3C-SiC (space group F-43m) with 1.56% of the C atoms replaced by Sn (7.6×10²⁰ cm⁻³), periodic charge-neutral doping, pristine r2SCAN lattice constants, SOC not included / LAK on r2SCAN geometries (remark: not checked against measurements) / ΔEV on doping (host-core aligned) -0.132 eV / spectral weight retained by the valence band edge 83 % / tin character of the valence band edge 1.4 % / ΔE_CBM (doped minus undoped, host cores aligned) -0.040 eV / CBM spectral weight 97 % / percentage contribution of tin to the conduction band minimum (CBM) 2.0 %
the reaction SiIN(C(CH3)(NCH3))(CH3)* → SiN(C(CH3)(NCH3))(CH3)* + I* on Si-terminated CoSi2(111) / harmonic transition-state theory on r2SCAN+rVV10//rev-vdW-DF2 (remark: the same calculation in rev-vdW-DF2 missed its lab check on barriers) / base-10 logarithm of the forward reaction rate constant in s⁻¹ at 200 °C 5.3 / base-10 logarithm of the forward reaction rate constant in s⁻¹ at 300 °C 6.7 / base-10 logarithm of the forward reaction rate constant in s⁻¹ at 400 °C 7.6 / log10 of the site-normalized backward rate constant in s⁻¹ at unit coverages, 300 °C 0.8
neutral Si–O bond hydrolysis in Si(OH)3–OSiH3 (SiO2 cluster model) in water, microsolvated by 4 additional waters, in pure water, associative channel / LC-ωPBE-D3(BJ)/SMD//B3LYP-D4 (remark: this method missed its lab check; in ωB97M-V/SMD it lies below a neighboring minimum, so is no barrier from that side) / relative Gibbs energy of TS2 (hydrogen transfer, 25 °C, separated reactants as zero) 78.6 kJ/mol / ΔG(TS3, Si–O cleavage) vs. separated reactants at 25 °C 75.3 kJ/mol
wurtzite AlN alloyed with Be at 4.17% of the metal sites and O at 4.17% of the non-metal sites, unstressed, one Al46Be2N46O2 SQS, +P to −P along the lowest unconstrained path located, 48 f.u. switched / PBEsol (remark: not checked against measurements) / ferroelectric switching barrier 89.4 meV per formula unit
Si(100)-(2×1):Cl with one Cl on each dimer atom, etch step (*Ge)SiCl3 + Cl(g) → *Ge• + SiCl4(g) (Cl• breaking the last Si-Ge back bond, from the Si side; once the site has reacted with 2 Cl2; Ge in place of two of the site's Si neighbours), surface area of 1.18 nm² per cell / transition-state theory on rev-vdW-DF2//r2SCAN+rVV10 (remark: r2SCAN+rVV10 missed its lab check on barriers; includes the strain of a crowded layer; semilocal DFT tends to lower or remove radicals' barriers) / log10(k/s⁻¹) from the adsorbed state at 25 °C 7.5 / log10(k/s⁻¹) from the adsorbed state at 250 °C 9.7 / log10(k/s⁻¹) from the adsorbed state at 600 °C 10.9
a-SiOₓ (x = 1.75, Si40O70 model), reaction Si-O + NH3 → Si-NH2 + H-O of one molecule with one Si-O bond, one typical 1.63 Å bond, attacked Si coordination: 3 O + 1 Si, leaving O coordination: 2 Si, angle at leaving O: 147° / rev-vdW-DF2 on r2SCAN+rVV10 geometries (remark: barely checked against measurements; the glass is a bond-switching model; probably about 0.2 eV too low, to judge by coupled cluster on molecules; the attacked bond doesn't fully break) / E(TS) − E(free molecule) − E(empty glass) 1.88 eV
amorphous InGaZnO4, O atom (neighbours Ga at 1.76 Å (which has 4 O), In at 1.99 Å (4 O); 3.55 Å from the defect) at an O vacancy holding one H (charge -1; as H on metal; the missing O was bonded to 2 In and 1 Zn; nearest metals In at 1.9 Å, Zn at 2.2 Å, In at 2.2 Å, Ga at 3.3 Å and Ga at 3.6 Å) / LAK ΔSCF on r2SCAN geometries (remark: not checked against measurements; a learned potential made the glass; it may ionize in a larger cell; metals trap two of the electrons, and in HSE06 such forms are almost never as stable as charge +1; includes a lasting rearrangement of the glass; without the cell's charged background, about 0.2 eV higher per unit of positive charge) / EB(O 1s) − ⟨EB(O 1s, defect-free film)⟩ -0.91 eV
N2 on β-Ga2O3(010) with a fluorinated surface of 2.9 terminal and 8.7 bridging F per nm², molecular adsorption, coverage 0.73 nm⁻² / r2SCAN+rVV10 (remark: not checked against measurements; the surface is metastable, as it has a lower form) / adsorption energy, defined as E(adsorbate/surface) − E(surface) − E(free adsorbate) -0.43 eV
clean (0001) facet of Co, reaction MoCl5 → MoCl4* + Cl* at a full inhibitor layer of 3-hexyne (bound by hexyne → C6H9* + ½ H2; 3.4 per nm²), less one molecule per cell,, 10 Pa gas pressure, 1.47 nm² cell / transition-state theory on optB88-vdW//r2SCAN+rVV10 (remark: not checked against measurements; no saddle was found; the products lie above the transition state; with estimated vibrations) / lg(rf / s⁻¹) per site, reverse reaction excluded, T = 400 °C 4.1
clean (111) facet of Cu, reaction Ru(tmm)(CO)3 → Ru(tmm)(CO)2* + CO* (Ru(tmm)(CO)3 = tricarbonyl(trimethylenemethane)ruthenium) at a full inhibitor layer of 1,3-dimethylimidazol-2-ylidene (bound by IMe → C5H7N2* + ½ H2; 3.4 per nm²), less one molecule per cell,, A = 1.48 nm² per cell / r2SCAN+rVV10 (remark: not checked against measurements; the inhibitors move aside, over an unknown barrier) / energy of the transition state with respect to the separated reactants 0.12 eV / barrier height measured from the adsorbed state 0.70 eV / inhibitor-induced shift in transition-state energy (inhibited minus uninhibited surface, each at its best site) 0.88 eV / ΔE_rxn (separated reactants → adsorbed products) -0.44 eV
HfZrO4 (HZO) (Pc), aluminum–vacancy complex (Al_Zr–V_O), ordered phase of the alloy, minimum-energy defect configuration at each q / DD-r2SCAN (remark: the supercell may bias an open shell's anisotropy; not checked against measurements) / algebraically smallest eigenvalue of Pij, the elastic dipole tensor, in the 0 charge state (positive if the crystal expands) -18.5 eV / intermediate principal elastic dipole component, charge 0 (sign convention: positive = expansive) -11.8 eV / largest principal value of the elastic dipole tensor in charge state 0 (positive for lattice expansion) -1.9 eV
CaRu2Ge2 (I4/mmm), r2SCAN structure / r2SCAN + spin-orbit coupling / mean Fermi velocity vF 4.20 ×10⁵ m/s
amorphous indium-gallium oxide (1:5 In:Ga), Ga atom (bonded to 4 O; 3.66 Å from the defect) at interstitial H (charge -1; as H on metal; nearest metals Ga at 1.5 Å, Ga at 2.5 Å, In at 2.5 Å, Ga at 3.0 Å and Ga at 3.2 Å) / r²SCAN (remark: such values missed their lab check; a learned potential made the glass; usually not the lowest form at this charge; includes a lasting rearrangement of the glass) / ⁷¹Ga quadrupolar coupling constant C_Q -19.3 MHz / electric field gradient asymmetry parameter 0.82
Al (aluminum) (Fm-3m), hydrogen interstitial defect, minimum-energy configuration, H uptake from H2 gas / PBEsol on rescaled r2SCAN geometries / solution energy without ZPE correction 0.67 eV / energy of solution corrected for zero-point vibrations using r2SCAN frequencies 0.71 eV
MoBr4 on Zn/Mo(110) at an Zn precoverage of 14.3 atoms/nm², in-plane cell area 1.12 nm² / rev-vdW-DF2 (remark: this method missed its lab check on clean surfaces; an adsorbed state may be short-lived; it may split as it lands) / change in adsorption energy relative to the clean surface (positive = weaker binding) 4.03 eV
interstitial C inside the layer in free-standing monolayer 1T-HfS2 / rev-vdW-DF2 (remark: the same atoms are lower as another defect; one charge is never the lowest in HSE06 (negative U); such values missed their lab check) / (1+/2+) charge transition level above the VBM 0.28 eV / (1+/2+) charge transition level below the CBM 0.95 eV / ε(+2/+1) vs. vacuum -6.24 eV / (0/1+) charge transition level above the VBM 0.25 eV / (0/1+) charge transition level below the CBM 0.97 eV / ε(+1/0) vs. vacuum -6.26 eV